DFT results

Calculations on H interstitial near the Si3N4–Si(111) interface (5.4 Å into the amorphous Si3N4 from interface 1, bonded to 1 N at charge +1, bonded to 1 Si at charge -1) with HISS (remark: one site in one model; its depth differs with its charge; the same calculation in HSE06 missed its lab check) yield a defect level (+1/-1) above EV of silicon of 1.17 eV. Calculations on H interstitial near the HfO2–Si(001) interface (0.2 Å into the Si from interface 1, the upper (001) face of Si against HfO2, bonded to 1 O at charge +1, bonded to 2 Hf at charge -1) with r2SCAN meta-GGA (remark: one site in one model; one charge is only metastable; its depth differs with its charge; the same calculation in HSE06 missed its lab check) yield a defect level (+1/-1) above EV of silicon of 1.10 eV. Calculations on H interstitial near the SiO2–Si(001) interface (0.5 Å into the Si from interface 1, bonded to 1 O at charge +1, bonded to 1 Si at charge -1) with r2SCAN meta-GGA (remark: one site in one model; its depth differs with its charge; the same calculation in HSE06 missed its lab check) yield a defect level (+1/0) above EV of silicon of 0.35 eV and a defect level (0/-1) above EV of silicon of 0.66 eV. Calculations on a regular Si-Si bond with added OH near the interface of Si4O5N2 on Si(001) (1.0 Å into the Si from interface 1) with HISS (remark: one site in one model; a metastable level in HSE06; a lower structure may be missing; its rebonding leaves an atom further out short of a bond; the defect moves or rebonds away from this site; the same calculation in HSE06 missed its lab check) yield a defect level (0/-1) above EV of silicon of 0.53 eV. Calculations on V_Si near the interface of HfO2 over SiO2 on Si(110) (0.8 Å into the Si from interface 1, the upper (110) face of Si against SiO2, at a site bonded to 1 O + 3 Si) with HSE06 hybrid DFT (remark: one site in one model; one charge is only metastable; includes a wider rearrangement of the stack; this method missed its lab check) yield a defect level (+1/0) above EV of silicon of -0.28 eV, an E_CBM(Si) − ε(+1/0) of 1.41 eV, an E(+1/0) − EV, with EV of amorphous SiO2 of 3.26 eV, a trap depth below the conduction band of amorphous SiO2, +1/0 transition of 4.22 eV, an E(+1/0) − EV, with EV of amorphous HfO2 of 2.57 eV and a trap depth below the conduction band of amorphous HfO2, +1/0 transition of 2.98 eV. With r2SCAN meta-GGA, we obtain for a Si vacancy near the interface of Al2O3 on Si(001) (1.8 Å into the Si from interface 2, the lower (001) face of Si against Al2O3, at a site bonded to 4 Si) (remark: one site in one model; one charge is only metastable; a nearby site is lower; a lower state of another sort isn't counted; includes a wider rearrangement of the stack; the carrier is trapped on other atoms nearby; the same calculation in HSE06 missed its lab check) a defect level (-1/-2) above EV of silicon of 0.88 eV. Calculations on interstitial H near the interface of ZrO2/SiO2 on Si(001) (0.7 Å into the amorphous SiO2 from interface 2, the first interface of SiO2 with ZrO2, bonded to 1 O at charge +1, bonded to 1 Si at charge -1) with r2SCAN meta-GGA (remark: one site in one model; includes a wider rearrangement of the stack; its depth differs with its charge; the same calculation in HSE06 missed its lab check) yield a defect level (+1/-1) above EV of silicon of 0.09 eV. Calculations on O interstitial near the interfaces of Hf0.5Zr0.5O2 on SiO2 on Si(001) (1.5 Å into the amorphous SiO2 from interface 2, the first interface of SiO2 with Hf0.5Zr0.5O2, bonded to 1 O + 1 Si at charge 0, bonded to 2 Si at charge -2) with HISS (remark: one site in one model; a metastable level in HSE06; the defect moves or rebonds away from this site; its depth differs with its charge; the same calculation in HSE06 missed its lab check) yield a defect level (0/-1) above EV of silicon of 0.16 eV.